First-principles data

Crystal; Case; Method; Remark; Result
amorphous In-Ga-Zn oxide (In:Ga:Zn = 3:1:2); "In atom (bonded to 5 O; 2.53 Å from the defect) at interstitial H (charge +1; as a hydroxyl; nearest metals Zn at 2.4 Å, In at 2.5 Å, Ga at 2.6 Å, Ga at 2.9 Å and In at 2.9 Å)"; r²SCAN; "such values missed their lab check, which had only other elements; a learned potential made the glass; includes a lasting rearrangement of the glass"; "QCC C_Q for In-115 77 MHz; EFG asymmetry parameter η 0.89"
amorphous mixed oxide of indium, gallium and zinc in the atomic proportions 5:1:3; "In atom (bonded to 5 O; 3.12 Å from the defect) at interstitial H (charge -1; as a hydroxyl; nearest metals Ga at 2.4 Å, Ga at 2.5 Å, In at 2.6 Å, Zn at 3.0 Å and In at 3.1 Å)"; LAK on r2SCAN geometries; "such values missed their lab check, which had only other elements; a learned potential made the glass; it may ionize in a larger cell; metals trap two of the electrons, and in HSE06 such forms are almost never as stable as charge +1; includes a lasting rearrangement of the glass"; QCC C_Q for In-115 -228 MHz
underdense amorphous InGaZnO4 of density 4.75 g/cm³; In atom (bonded to 5 O at 2.04 to 2.22 Å), defect-free, quenched sample 5; r²SCAN; "such values missed their lab check, which had only other elements; a learned potential made the glass"; "QCC C_Q for In-115 140 MHz; EFG asymmetry parameter η 0.68"
amorphous In-Zn mixed oxide with a molar In-to-Zn ratio of 1:1; In atom (bonded to 6 O at 2.14 to 2.32 Å), defect-free, quenched sample 1; LAK on r2SCAN geometries; "such values missed their lab check, which had only other elements; a learned potential made the glass"; QCC C_Q for In-115 23 MHz
amorphous In-Ga-Zn oxide (In:Ga:Zn = 2:1:2); "In atom (bonded to 6 O; 2.97 Å from the defect) at interstitial H (charge -1; as H on metal; nearest metals In at 1.8 Å, In at 2.0 Å, In at 3.0 Å, Ga at 3.0 Å and Zn at 3.2 Å)"; r²SCAN; "such values missed their lab check, which had only other elements; a learned potential made the glass; usually not the lowest form at this charge"; "QCC C_Q for In-115 203 MHz; EFG asymmetry parameter η 0.75"
amorphous mixed oxide of indium, gallium and zinc in the atomic proportions 1:1:2; "In atom (bonded to 6 O; 3.62 Å from the defect) at an O vacancy (charge 0; the missing O was bonded to 1 Ga and 3 Zn; nearest metals Ga at 1.4 Å, Zn at 1.7 Å, Zn at 2.0 Å, Zn at 2.2 Å and In at 2.9 Å)"; LAK on r2SCAN geometries; "such values missed their lab check, which had only other elements; a learned potential made the glass"; QCC C_Q for In-115 321 MHz
amorphous In-Ga-Zn oxide (In:Ga:Zn = 2:3:1); "In atom (bonded to 6 O; 2.95 Å from the defect) at interstitial H (charge -1; as a hydroxyl; nearest metals Ga at 2.5 Å, Ga at 2.7 Å, In at 2.8 Å, In at 3.0 Å and Ga at 3.2 Å)"; HSE06 on r2SCAN geometries; "such values missed their lab check, which had only other elements; a learned potential made the glass; it may ionize in a larger cell; metals trap two of the electrons, and in HSE06 such forms are almost never as stable as charge +1; the sign means little, as η is near 1"; QCC C_Q for In-115 -224 MHz
amorphous mixed oxide of indium, gallium and zinc in the atomic proportions 2:1:1; "In atom (with a share of the trapped electrons; neighbours O at 2.09, 2.17, 2.18, 2.21 and 2.42 Å; nearest metal Ga at 2.80 Å; 2.01 Å from the defect) at an O vacancy (charge 0; the missing O was bonded to 2 In, 1 Ga and 1 Zn; nearest metals Ga at 1.7 Å, In at 2.0 Å, In at 2.2 Å, Zn at 2.2 Å and Zn at 3.1 Å)"; LAK on r2SCAN geometries; "such values missed their lab check, which had only other elements; a learned potential made the glass; it may ionize in a larger cell"; "QCC C_Q for In-115 131 MHz; EFG asymmetry parameter η 0.70"
amorphous mixed oxide of indium, gallium and zinc in the atomic proportions 1:2:1; "In atom (bonded to 5 O; 3.41 Å from the defect) at an O vacancy holding one H (charge +1; as H on metal; the missing O was bonded to 1 In and 2 Ga; nearest metals Ga at 1.9 Å, In at 2.0 Å, Ga at 2.9 Å, In at 3.1 Å and Zn at 3.3 Å)"; LAK on r2SCAN geometries; "such values missed their lab check, which had only other elements; a learned potential made the glass; includes a lasting rearrangement of the glass"; QCC C_Q for In-115 171 MHz
amorphous mixed oxide of indium, gallium and zinc in the atomic proportions 1:1:4; "In atom (with a share of the trapped electrons; neighbours O at 2.12, 2.16, 2.29 and 2.36 Å; nearest metal Zn at 2.80 Å; 4.91 Å from the defect) at an O vacancy holding one H (charge -1; as H on metal; the missing O was bonded to 4 Zn; nearest metals Zn at 1.9 Å, Zn at 2.1 Å, Zn at 2.1 Å, Zn at 2.8 Å and Zn at 3.0 Å)"; r²SCAN; "such values missed their lab check, which had only other elements; a learned potential made the glass; it may ionize in a larger cell; metals trap two of the electrons, and in HSE06 such forms are almost never as stable as charge +1"; "QCC C_Q for In-115 -257 MHz; EFG asymmetry parameter η 0.19"
amorphous In2O3; In atom (bonded to 5 O at 2.04 to 2.42 Å), defect-free, quenched sample 2; LAK on r2SCAN geometries; "such values missed their lab check, which had only other elements; a learned potential made the glass"; QCC C_Q for In-115 119 MHz
amorphous mixed oxide of indium, gallium and zinc in the atomic proportions 4:1:1; "In atom (bonded to 6 O; 2.73 Å from the defect) at interstitial H (charge +1; as a hydroxyl; nearest metals Zn at 2.4 Å, In at 2.5 Å, In at 2.6 Å, In at 2.7 Å and In at 2.7 Å)"; HSE06 on r2SCAN geometries; "such values missed their lab check, which had only other elements; a learned potential made the glass"; QCC C_Q for In-115 132 MHz
amorphous In-Ga mixed oxide with a molar In-to-Ga ratio of 3:1; "In atom (bonded to 6 O; 3.76 Å from the defect) at interstitial H (charge -1; as H on metal; nearest metals In at 1.8 Å, In at 2.0 Å, Ga at 2.8 Å, In at 3.0 Å and Ga at 3.1 Å)"; r²SCAN; "such values missed their lab check, which had only other elements; a learned potential made the glass; usually not the lowest form at this charge"; "QCC C_Q for In-115 119 MHz; EFG asymmetry parameter η 0.84"
amorphous mixed oxide of indium, gallium and zinc in the atomic proportions 10:1:1; "In atom (bonded to 5 O; 3.41 Å from the defect) at an O vacancy (charge 0; the missing O was bonded to 4 In; nearest metals In at 1.9 Å, In at 2.1 Å, In at 2.3 Å, In at 2.3 Å and In at 3.4 Å)"; LAK on r2SCAN geometries; "such values missed their lab check, which had only other elements; a learned potential made the glass; the sign means little, as η is near 1"; QCC C_Q for In-115 165 MHz
amorphous In-Zn mixed oxide with a molar In-to-Zn ratio of 2:1; "In atom (bonded to 4 O; to 5 O without the defect; 2.74 Å from the defect) at an O vacancy (charge +2; the missing O was bonded to 3 In and 1 Zn; nearest metals In at 2.1 Å, In at 2.2 Å, Zn at 2.3 Å, In at 2.7 Å and Zn at 3.2 Å)"; r²SCAN; "such values missed their lab check, which had only other elements; a learned potential made the glass; includes a lasting rearrangement of the glass"; "QCC C_Q for In-115 -346 MHz; EFG asymmetry parameter η 0.66"
amorphous mixed oxide of indium, gallium and zinc in the atomic proportions 2:2:1; "In atom (bonded to 5 O; 2.70 Å from the defect) at interstitial H (charge -1; as a hydroxyl; nearest metals Ga at 2.3 Å, In at 2.7 Å, Ga at 2.9 Å, In at 2.9 Å and Ga at 2.9 Å)"; LAK on r2SCAN geometries; "such values missed their lab check, which had only other elements; a learned potential made the glass; metals trap two of the electrons, and in HSE06 such forms are almost never as stable as charge +1"; QCC C_Q for In-115 -294 MHz